orthorhombic Co<sub>2</sub>Sr<sub>2</sub>O<sub>5</sub> (Amm2) by HSE06 → calculated lowest direct bandgap 2.08 eV, crystallographic density D<sub>x</sub> 5.23 g/cm^3